{"compound": "monoclinic hafnium oxide", "system": "carbon atom occupying an oxygen lattice site (C_{O}), charge +1, spin 1/2, on the O site with 3 Hf at a mean 2.08 Å, about C1 symmetry, nucleus: O with 3 Hf at 2.05 to 2.13 Å, 2.72 Å from the atom with the most spin", "method": "hybrid DFT (HSE06)", "principal ¹⁷O hyperfine value (smallest in size) [MHz]": -3.99, "principal ¹⁷O hyperfine value (middle in size) [MHz]": -4.33, "principal ¹⁷O hyperfine value (largest in size) [MHz]": -16.4, "core-polarization part of the isotropic ¹⁷O hyperfine coupling [MHz]": 3.14}
{"compound": "surface-bound AlCl2I on aluminum-terminated θ-CuAl2(001)", "method": "r2SCAN+rVV10//rev-vdW-DF2", "remark": "the same calculation in rev-vdW-DF2 missed its lab check", "adsorption energy (negative if bound) [eV]": -1.96, "formation energy (against Al(s), HCl(g), HI(g) and H2(g)) [eV]": -4.98}
{"compound": "CH2CNH adsorbed on Si-terminated IrSi(011) (axes b < a < c)", "method": "r2SCAN+rVV10//rev-vdW-DF2", "remark": "the same calculation in rev-vdW-DF2 missed its lab check", "adsorption energy (negative if bound) [eV]": -2.95, "formation energy (against CH4(g), NH3(g) and H2(g)) [eV]": 1.82}
{"compound": "Mo2N (dimolybdenum nitride)", "space_group": "I41/amd", "system": "ruthenium atom occupying a nitrogen lattice site (Ru_{N})", "method": "DFT (r2SCAN)", "Bader charge of Ru [e]": -0.62, "magnetic moment of Ru [μB]": 0.0, "relaxation volume [Å³]": 16.0, "shortest Ru-N distance [Å]": 2.15, "shortest Ru-Mo distance [Å]": 2.25}
{"compound": "CH3N(CH3)CHO/Cu(111) adsorption system", "method": "optB88-vdW//rev-vdW-DF2", "remark": "the same calculation in rev-vdW-DF2 missed its lab check", "adsorption energy (negative if bound) [eV]": -0.74, "formation energy (against CH4(g), NH3(g), H2O(g) and H2(g)) [eV]": 2.64}
{"compound": "otherwise H-covered Si(001)-2×1, with one Sb atom just under the site", "system": "reaction Si2H6(g) → SiH3* + SiH3* (dissociative adsorption) at the two atoms of one dimer (bare Si and bare Si), 2.36 nm² cell", "method": "RPBE//r2SCAN+rVV10", "remark": "not checked against measurements", "adsorption energy before reaction (negative if bound) [eV]": 0.37, "reaction energy (from the separated reactants to the product) [eV]": -1.02}
{"compound": "SiHF3 adsorbed on Ir(111)", "method": "detailed balance with unit sticking on rev-vdW-DF2", "remark": "this method missed its lab check on binding energies", "log10 of the desorption rate constant in s⁻¹ (200 °C)": 13.3, "log10 of the desorption rate constant in s⁻¹ (300 °C)": 13.5, "log10 of the desorption rate constant in s⁻¹ (400 °C)": 13.6}
{"compound": "SF6 adsorbed on the hydroxylated (110) surface of rutile SnO2 carrying 4.7 terminal and 4.7 bridging OH per nm²", "system": "molecular adsorption, coverage 0.78 nm⁻²", "method": "RPBE-D3//r2SCAN+rVV10", "remark": "not checked against measurements; depends on the slab's thickness", "adsorption energy (negative if bound) [eV]": -0.21}
{"compound": "4H-silicon carbide", "space_group": "P63mc", "system": "vacancy-hydrogen pair (Vac_{Si}–H_{i}), 4H polytype, charge -2, spin 1/2, on the quasi-cubic site of Si, about C1 symmetry, nucleus: H with 1 C at 1.10 Å, part of the defect, 2.56 Å from the atom with the most spin", "method": "DD-PBE0 on HSE06 geometries", "isotropic ¹H hyperfine coupling a [MHz]": 1.75, "axial ¹H hyperfine coupling b (A∥ = a + 2b) [MHz]": 3.93, "net spin on the atom (in its Voronoi cell) [electrons]": 0.019}
{"compound": "the third intermediate in the aqueous cleavage of the Ge-O bond of Ge(OH)3-OGe(OH)3 (a cluster model of GeO2) by water", "system": "3 further explicit waters, in pure water, associative path; at this point: adduct", "method": "B3LYP-D4/C-PCM", "Ge-O distance (bond to the leaving group) [Å]": 2.088}
{"compound": "Sn2Li5", "space_group": "R-3m", "system": "geometry optimized at the r²SCAN level", "method": "LAK", "product ρλ of resistivity and mean free path (constant mean free path, along a) [×10⁻¹⁶ Ω m²]": 23.6, "product ρλ of resistivity and mean free path (constant mean free path, along c) [×10⁻¹⁶ Ω m²]": 26.6, "product ρλ of resistivity and mean free path (constant mean free path, from the conductivity's mean over directions) [×10⁻¹⁶ Ω m²]": 24.5}
{"compound": "electron ionization of gaseous Mo(CO)5(N2) with neutral loss of Mo(CO)5 to leave N2⁺ and 2 free electrons", "method": "B2GP-PLYP-D3(BJ)//ωB97X-D3(BJ)", "remark": "not checked against measurements", "thermochemical threshold energy at 0 K [eV]": 16.50}
{"compound": "a-InGaZnO4 (6.9 OH/nm²)", "system": "Si atom (in SiH3; bonded to 3 H, and to O of the surface) of the adsorbed product of the step O-H* + SiH3(NiPr2) → O-SiH3* + HNiPr2, coverage 0.86 × 10¹⁴ cm⁻²", "method": "r2SCAN ΔSCF on r2SCAN+rVV10 geometries", "remark": "its lab check passed, but had no case like this; one small patch, and a learned potential made the glass; the surface is metastable, as it has a lower form; the product may have lower forms", "core-level Si 2p3/2 binding energy (from the vacuum level of the adsorbate-free surface, calibrated to one measured line) [eV]": 106.03}
{"compound": "gas-phase dissociative ionization e⁻ + SiBr(OMe)2 → Si(OMe)2 + Br⁺ + 2 e⁻", "method": "CCSD(T)//ωB97X-D3(BJ)", "remark": "not checked against measurements", "thermochemical threshold energy at 0 K [eV]": 13.65}
{"compound": "Sn4Pd", "space_group": "Ccce", "system": "r²SCAN meta-GGA geometry, axes labelled b, a, c from longest to shortest", "method": "PBEsol + Boltzmann transport with a constant mean free path", "remark": "not checked against measurements", "transverse orbital magnetoresistance Δρ/ρ (averaged over three axes, with field times mean free path at 100 T nm) [%]": 6.2, "transverse orbital magnetoresistance Δρ/ρ (averaged over three axes, with field times mean free path at 1000 T nm) [%]": 140, "longitudinal orbital magnetoresistance Δρ/ρ (averaged over three axes, with field times mean free path at 100 T nm) [%]": 2.6, "longitudinal orbital magnetoresistance Δρ/ρ (averaged over three axes, with field times mean free path at 1000 T nm) [%]": 33}
{"compound": "aqueous cleavage of the Si-F bond of Si(SiH3)3-F (a cluster model of silicon after a halogen's etch) by HO2⁻ (keeping its O-O bond)", "system": "3 added explicit waters, c(etchant) = 1 mol/L, along the associative path", "method": "ωB97M-V/SMD//B3LYP-D4", "remark": "this method missed its lab check", "gas-phase electronic part of the Gibbs energy barrier at 25 °C [kJ/mol]": 45.9, "continuum solvation part of the Gibbs energy barrier at 25 °C [kJ/mol]": -0.3, "zero-point part of the Gibbs energy barrier at 25 °C [kJ/mol]": -3.1, "thermal enthalpy part of the Gibbs energy barrier at 25 °C [kJ/mol]": -1.0, "entropic (-TΔS) part of the Gibbs energy barrier at 25 °C [kJ/mol]": 1.6}
{"compound": "clean (110) facet of W", "system": "reaction Hf(NO3)4 → HfN4O12* (with its ring open) at a full inhibitor layer of (dimethylamino)trimethylsilane (bound by SiMe3(NMe2) → SiC5H14N* + ½ H2; 2.0 per nm²), 1.48 nm² supercell", "method": "rev-vdW-DF2//r2SCAN+rVV10", "remark": "not checked against measurements; other bonds change too; the inhibitors move aside, over an unknown barrier", "reaction energy (from the separated reactants to the adsorbed products) [eV]": -8.42}
{"compound": "fragmentation CH3CH(a) → CH3(a) + CH(a) on (210)-oriented HfSi with silicon termination (axis convention b < c < a)", "method": "optB88-vdW//rev-vdW-DF2", "remark": "the same calculation in rev-vdW-DF2 missed its lab check", "activation barrier from the adsorbed reactant [eV]": 1.48}
{"compound": "gas-phase reaction SiMe3(SiH3) → SiMe2(SiH3) + Me", "method": "PBE0-D3(BJ)", "Si-C distance to the leaving ligand in the reactant [Å]": 1.878, "total Wiberg-Mayer bond order to the leaving ligand": 0.92, "relaxed force constant of the bond that breaks [N/m]": 278, "electronic dissociation energy to unrelaxed fragments [kJ/mol]": 409}
{"compound": "surface reaction CH3C_ads → CH3_ads + C_ads at the N/Ti-terminated (100) surface of TiN", "method": "rev-vdW-DF2", "C-C distance in the transition state (breaking bond) [Å]": 2.30, "magnitude of the transition state's imaginary frequency (rigid slab) [cm-1]": 314, "net Bader charge on the adsorbate in the transition state [e]": -0.24, "zero-point correction to the forward barrier [eV]": -0.10}
{"compound": "B at the bcc Mo Σ11 (113)[1-10] symmetric tilt boundary", "system": "most stable site, solute coverage of 1 atom per 0.99 nm²", "method": "DFT (r2SCAN)", "shortest B-Mo distance from the solute [Å]": 2.20, "Bader charge of the B solute [e]": -1.14, "Voronoi volume of the B solute [Å³]": 10.5}
{"compound": "gaseous Fe(allyl)", "system": "name: (allyl)iron", "method": "ωB97X-D3(BJ)", "remark": "a ground state's spin is unsure", "Hirshfeld charge on the Fe atom [e]": 0.16, "Hirshfeld charge on the allyl ligand [e]": -0.16, "Hirshfeld spin population on the Fe atom": 4.60, "Hirshfeld spin population on the allyl ligand": 0.40}
{"compound": "the reactant complex of the gas-phase ligand exchange MoH2Cp2 + Zn(C2H5)2 → MoH(C2H5)Cp2 + ZnH(C2H5)", "system": "singlet", "method": "ωB97X-D3(BJ)", "Mo-H distance (bond that the reaction breaks) [Å]": 1.69, "Mo-H Mayer bond order (bond that the reaction breaks)": 0.75, "Zn-C distance (bond that the reaction breaks) [Å]": 2.00, "Zn-C Mayer bond order (bond that the reaction breaks)": 0.93, "Mo-C distance (bond that the reaction forms) [Å]": 4.17, "Mo-C Mayer bond order (bond that the reaction forms)": 0.00}
{"compound": "polar orthorhombic (Pca21) ZrO2 with Sc on 6.25% of the cation sites and compensating vacancies on 1.56% of the O sites", "system": "(001)-oriented film, ε = 0% (biaxial), one Zr30Sc2O63 special quasirandom structure, monodomain, x1 along the long cell axis, x3 along P referenced to fluorite", "method": "DFT (LDA)", "remark": "not checked against measurements", "elastic constant C44 [GPa]": 80, "elastic constant C55 [GPa]": 85, "elastic constant C66 [GPa]": 118}
{"compound": "the gas-phase reaction Hf(N(CH3)2)3Cp + SiH(NH2)3 → HfH(N(CH3)2)2Cp + Si(NH2)3(N(CH3)2)", "system": "second reactant: a molecular model of a hydride on nitride; surface modeled: silicon nitride", "method": "ωB97M-V//ωB97X-D3(BJ)", "remark": "not checked against measurements", "transition-state enthalpy at 298 K (relative to the separated reactants, singlet path, step 1 of 2) [kJ/mol]": 18.8}
{"compound": "gas-phase abstraction Ru(dmbd)(CO)3 + OH → Ru(CH3C(CH2)C(CH2)CH2)(CO)3 + H2O", "system": "dmbd: 2,3-dimethylbutadiene", "method": "ωB97X-D3(BJ)", "Hirshfeld charge on the Ru in the first product [e]": 0.29, "O-H distance (new bond in the second product) [Å]": 0.96, "O-H Mayer bond order (new bond in the second product)": 1.00, "Hirshfeld charge on the O in the second product [e]": -0.33}
{"compound": "gas-phase dissociative electron attachment e⁻ + GeF4(NHMe2) → GeF3(NHMe2)⁻ (as loosely held pieces) + F", "method": "B2GP-PLYP-D3(BJ)//ωB97X-D3(BJ)", "remark": "not checked against measurements", "thermochemical threshold energy at 0 K [eV]": 2.15}
{"compound": "monoclinic zirconia", "system": "gold atom occupying a zirconium lattice site (Au_{Zr})", "method": "DD-RSH-CAM", "distance from the Au atom to its nearest neighbour, O (charge -3) [Å]": 1.98, "displacement of the Au atom from the lattice site (charge -3) [Å]": 1.21}
{"compound": "first transition state of the Si-N bond-breaking wet-etch reaction of Si(OH)3-NH2 (SiN_x cluster model) with aqueous H2PO4⁻", "system": "3 further explicit waters, etchant at 1 mol/L, associative path; at this point: Si-O forms", "method": "B3LYP-D4/C-PCM", "Si-N distance (bond to the leaving group) [Å]": 1.866, "magnitude of the imaginary frequency [cm-1]": 54, "Si-O distance (forming bond) [Å]": 2.630, "angle between the forming bond and the bond to the leaving group [degrees]": 179}
{"compound": "organosilicate glass (SiCOH) with one methyl group to each Si (modelled as Si22C22O33H66)", "system": "one H2 molecule, at one cell's bottleneck, centred 1.32 Å from the nearest atom of the undisturbed glass, closest contact H to H 2.02 Å", "method": "r2SCAN on r2SCAN+rVV10 geometries", "remark": "not checked against measurements; the glass is a bond-switching model", "barrier to permeation (highest point of the easiest path through the glass, relative to the free gas) [eV]": 0.37, "barrier to diffusion (highest point of the easiest path through the glass, relative to the lowest site) [eV]": 0.37}
{"compound": "β-gallium oxide", "space_group": "C2/m", "system": "copper atom occupying a gallium lattice site (Cu_{Ga}), charge +1, spin 3/2, on the Ga site with 6 O at a mean 2.00 Å, about Cs symmetry, nucleus: Cu with 6 O at 1.94 to 2.03 Å, part of the defect and with the most spin", "method": "hybrid DFT (HSE06)", "remark": "transition-metal guests' couplings missed their lab check; much of the isotropic part may be the PAW potential's error; the orbital term is left out, and may be large", "principal ⁶³Cu hyperfine value (smallest in size) [MHz]": -197, "principal ⁶³Cu hyperfine value (middle in size) [MHz]": -199, "principal ⁶³Cu hyperfine value (largest in size) [MHz]": -227, "core-polarization part of the isotropic ⁶³Cu hyperfine coupling [MHz]": -111}
{"compound": "pair of scandium atoms replacing aluminum at the 180-degree domain wall on (11-20) in wurtzite AlN", "system": "armchair-type inversion boundary, defect complex of charge 0 at fractional coordinates (0.333, 0.667, 0) and (-0.333, 0.333, -0.5) of the nonpolar parent phase, one per 107 Å² of wall", "method": "r2SCAN+rVV10", "shortest bond of Sc (at its best place at the wall) [Å]": 2.02, "Bader charge of Sc (at its best place at the wall) [e]": 1.88, "shortest bond of Sc (in its preferred domain) [Å]": 2.03, "Bader charge of Sc (in its preferred domain) [e]": 1.88}